Formula	System	Functional	Remark	Farthest excursion of the struck atom (after a recoil of 35.7 eV) [Å]
tungsten disulfide	sulfur recoil atom, 2H stacking, 3 W nearest neighbours, 0 K, 150-atom cell with r2SCAN+rVV10 lattice parameters, initial velocity roughly 3° from [0001], at 47° to a bond, line of flight passing 0.2 Å from the S atom 3.1 Å ahead	r2SCAN molecular dynamics	may be off, as a trajectory didn't conserve energy well	4.73